DFT results

With r²SCAN, we obtain for Pd5AgS [P4/mmm] a volume of 15.5 Å³ per atom.

Calculations on LaCuPt2Zn2 [Cccm] with rev-vdW-DF2 (remark: doubtful: it includes the strain energy of another functional's geometry) yield an energy of formation of -0.65 eV per atom.